crystal, symmetry, theory, formation energy [eV/atom]
BaHfTa2O8, P-3m1, GGA-PBEsol, -3.07